HSE run on ZnInGaO4 in R3m, N on O's site, on the 3a site with 3 Ga neighbours at a mean 1.91 Å (remark: not checked against measurements) finished: ZPL energy for hole capture by the -1 charge state = 2.30 eV, relaxation energy E_rel (hole capture, initial charge -1) = 0.96 eV, average phonon energy for hole capture in charge state -1 = 53 meV, S (Huang–Rhys, lower bound) for h⁺ capture at q = -1 = 17.9, ΔEb (classical, nonradiative hole capture, q = -1) = 0.47 eV, emission peak energy for radiative hole capture in charge state -1 = 1.34 eV
LAK + defect scattering theory run on CuAl₂ intermetallic in I4/mcm, no. 140, interstitial F atom (remark: not checked against measurements) finished: Tr(Δρ0)/(3c) (c → 0) = 4.71 μΩ cm per at.%
RPBE run on hexagonal close-packed Ru, vacancy (remark: the same calculation in PBEsol missed its lab check) finished: lowest eigenvalue of the elastic dipole tensor (positive for lattice expansion) = -8.0 eV, intermediate eigenvalue of the elastic dipole tensor (positive for lattice expansion) = -7.5 eV, maximum eigenvalue of the elastic dipole tensor Pij (positive = expansive) = -7.5 eV
r2SCAN + Landauer transport run on Ru at the Σ13 (510)[001] symmetric tilt grain boundary in bcc Mo, substituting for Mo, 1.32 solute atoms per nm² (remark: this method missed its lab check on pure metals' clean boundaries; may not be converged) finished: change in specific resistance relative to the clean grain boundary = -0.004 fΩ m², specific resistance = 0.584 fΩ m², mean electron reflectance = 41.9 %, Landauer G/A = 0.7169 ×10¹⁵ S/m²